Calculated properties

We ran r²SCAN+rVV10 on As7 Au1 F48 N8 O16 [No. 2] and found that its bulk modulus K is 21 GPa.
When Nb1 Re3 Ta4 [No. 47] is calculated with DFT-r2SCAN, the computed energy band gap is 0.00 eV.
We ran DFT-r2SCAN on HfNi4Au [F-43m] and found that its theoretical density is 13.17 g/cm³, its E_compound − E_competing phases is -87 meV atom⁻¹, its cohesion energy is 5.16 eV per atom and its density of states at the Fermi energy is 0.62 per eV per atom.
We ran DFT-r2SCAN on the (01-18) surface of delafossite YCuO2 [R-3m] (on: anion) and found that its H adsorption energy at an anion site is -0.53 eV.
We ran r²SCAN+U+rVV10 on the (110) surface of Cu2CoO4 [Fd-3m] and found that its surface formation energy is 1.55 J/m².
We ran DFT-r2SCAN on the (111) facet of Rh3 Si7 [No. 229] and found that its WF is 4.84 eV.
When C2 O1 Th4 [No. 12] is calculated with DFT-r2SCAN, the formation energy is -1.08 eV per atom.
When the (100) surface of HgCd2SeS2 [Imm2] (against: water) is calculated with band alignment (HSE06, as a correction to r²SCAN+rVV10), the HSE06 driving force for photocatalytic H₂ evolution at pH 7 is -1.07 eV, the HSE06 driving force for water oxidation at pH 7 is 1.05 eV and the lesser of the H₂ and O₂ evolution margins in neutral water at the lowest-energy facet with the HSE06 hybrid functional is -1.07 eV.
When Sc6 Se5 Te1 [No. 187] is calculated with DFT-r2SCAN, the formation energy is -1.73 eV per atom.
When the (011) surface of Zr3PtC [Cmcm] is calculated with the study of adsorption in HSE06+D4 (starting from r²SCAN+rVV10's structures), the CO adsorption energy (HSE06+D4) is -3.11 eV.
When the (001) surface of stannite Cu2ZnGeS4 [I-42m] is calculated with r²SCAN+rVV10, the electron affinity χ from a semilocal functional is 3.87 eV and the depth of the valence band maximum below the vacuum level in semilocal DFT is 4.82 eV.
When Cu7 Lu24 Mo1 O48 [No. 1] is calculated with r²SCAN+U, the bulk modulus K is 154 GPa.
When Na2 Te2 Zn1 [No. 72] (elements: metals) is calculated with DFT-r2SCAN, the minimum anti-site pair energy is 1.17 eV.
When YAlC [P4/nmm] is calculated with DFT-r2SCAN, the bulk modulus K is 106 GPa.
When MgCdSe2 [Pna21] is calculated with DFT-HSE06, the cell volume per atom is 27.6 Å³/atom.
We ran DFT-r2SCAN on URh2Sn [Pnma] and found that its surface energy of the most stable facet and termination is 1.08 J/m².